formula	system	theory	remark	result
self-supporting (010)-cut sheet of orthorhombic HfO2 (polar space group Pmn2_1, No. 31) made up of 6 layers of cations	indexed on a 3.4 × 5.1 × 3.8 Å cell, with 1 H2O taken up on each face per 26 Å² cell	r²SCAN+rVV10	not checked against measurements; sensitive to the arrangement of H; the k-mesh can miss a band edge	mean IE of the two faces 6.75 eV; mean electron affinity of the two faces 2.00 eV; calculated bandgap (counting any surface states) 4.8 eV
aqueous-phase HF2⁻ attack cleaving the Hf–N linkage of the HfF3-NHHf(OH)3 cluster representing an oxidized hafnium nitride surface	3 further explicit waters, etchant at 1 mol/L, a path on which the metal first binds the new group	LC-ωPBE-D3(BJ)/SMD//B3LYP-D4	this method missed its lab check; the metal has fewer neighbors than in many solids, so may react far more easily than its film; the metal may hold too few waters; ωB97M-V's barriers on metals are below measured ones; forms with a further bridge, which can be much lower, were left out	Δ‡G at 25 °C (greatest increase from the reactants or any preceding local minimum) 72.3 kJ mol⁻¹; decadic logarithm of the Eyring–Polanyi rate per bond in s⁻¹ at 25 °C with etchant at 1 mol dm⁻³ 0.1